Q: What does DFT-r2SCAN give for Sc₃Zr₂Sn₃ (No. 193)?
A: The volumetric mass density is 5.99 g/cc, the cohesion energy is 4.84 eV atom⁻¹ and the density of states at the Fermi level is 0.821 per eV per atom.

Q: What does DFT-r2SCAN give for lithium periodate (No. 13)?
A: The volumetric mass density is 4.90 g/cc, the formation energy ΔEcp relative to the most competing phases is 112 meV/atom and the cohesion energy is 3.09 eV atom⁻¹.

Q: What does DFT-r2SCAN give for FeCo₂Pd (No. 82)?
A: The volumetric mass density is 9.45 g/cc, the cohesion energy is 4.53 eV atom⁻¹ and the density of states at the Fermi level is 0.693 per eV per atom.

Task: estimate the DFT-r2SCAN result for Na₂RhTeO₆ (No. 146).
Answer: volumetric mass density 4.94 g/cc, formation energy ΔEcp relative to the most competing phases 7 meV/atom and cohesion energy 4.06 eV atom⁻¹

Task: estimate the r2SCAN+U+rVV10 result for KVMoF₆ (No. 99).
Answer: volumetric mass density 3.54 g/cc

Task: estimate the DFT-r2SCAN result for strontium tetraborate (No. 8).
Answer: volumetric mass density 3.77 g/cc, formation energy ΔEcp relative to the most competing phases 138 meV/atom and cohesion energy 6.56 eV atom⁻¹
Experimentally, SrB4O7 (orthorhombic, Pmn21) has a density of 4.01 g/cm³ (single crystal).

Q: What does DFT-r2SCAN give for CaPt₃Ge (No. 99)?
A: The volumetric mass density is 12.53 g/cc, the formation energy ΔEcp relative to the most competing phases is -35 meV/atom, the cohesion energy is 5.44 eV atom⁻¹ and the density of states at the Fermi level is 0.23 per eV per atom.

Task: estimate the DFT-r2SCAN result for Lu₂BC₂ (No. 139).
Answer: volumetric mass density 9.66 g/cc, formation energy ΔEcp relative to the most competing phases 9 meV/atom, cohesion energy 6.65 eV atom⁻¹ and density of states at the Fermi level 0.36 per eV per atom

Q: What does DFT-r2SCAN give for Sc2FeSi2 (P4/mbm)?
A: The volumetric mass density is 4.08 g/cc, the formation energy ΔEcp relative to the most competing phases is 76 meV/atom, the cohesion energy is 5.06 eV atom⁻¹ and the density of states at the Fermi level is 0.42 per eV per atom.

Q: What does DFT-r2SCAN give for Pd₅Be₂Tl (No. 123)?
A: The volumetric mass density is 11.29 g/cc, the formation energy ΔEcp relative to the most competing phases is -11 meV/atom, the cohesion energy is 4.22 eV atom⁻¹ and the density of states at the Fermi level is 0.32 per eV per atom.

Task: estimate the DFT-r2SCAN result for ordered Sn₀.₅Si₀.₅O₂ (No. 141) (no spin).
Answer: volumetric mass density 5.52 g/cc and cohesion energy 5.51 eV atom⁻¹

Q: What does r2SCAN+rVV10 give for KLaVO4 (P21/m)?
A: The volumetric mass density is 3.99 g/cc, the formation energy ΔEcp relative to the most competing phases is 197 meV/atom and the cohesion energy is 5.92 eV atom⁻¹.

Task: estimate the r2SCAN+U result for NaFe₅O₈ (No. 216).
Answer: volumetric mass density 4.59 g/cc and formation energy ΔEcp relative to the most competing phases 71 meV/atom

Q: What does r2SCAN+rVV10 give for AgBe₂InTe₄ (No. 121)?
A: The volumetric mass density is 5.66 g/cc, the formation energy ΔEcp relative to the most competing phases is 51 meV/atom and the cohesion energy is 3.29 eV atom⁻¹.

Task: estimate the DFT-r2SCAN result for MnCo₄Al₃ (No. 229).
Answer: volumetric mass density 6.82 g/cc, formation energy ΔEcp relative to the most competing phases 22 meV/atom, cohesion energy 4.54 eV atom⁻¹ and density of states at the Fermi level 0.44 per eV per atom

Task: estimate the DFT-r2SCAN result for CuMo₃S₃ (No. 194).
Answer: volumetric mass density 5.08 g/cc, formation energy ΔEcp relative to the most competing phases 94 meV/atom and cohesion energy 4.77 eV atom⁻¹